low-density amorphous InGaZnO₄ (5.53 g/cm³), O vacancy holding one H (charge 0; as H on metal; the missing O was bonded to 1 In and 2 Ga; nearest metals Ga at 1.7 Å, In at 2.3 Å, Ga at 2.5 Å, Ga at 3.5 Å and Zn at 3.6 Å) by HSE06 (remark: not checked against measurements; a learned potential made the glass; it may ionize in a larger cell) => relative energy referenced to the average of the two adjacent charge states (if positive, not stable at any Fermi level) 0.88 eV